DFT (LDA) run on spinel cadmium aluminum selenide, neutral point defect V_Cd, supercell size: 28 atoms (remark: doubtful: the moment doesn't fit the electron count, so bands are partly filled on this k-mesh) finished: net spin moment of the cell = 1.252 μB, largest spin moment on one atom = 0.190 μB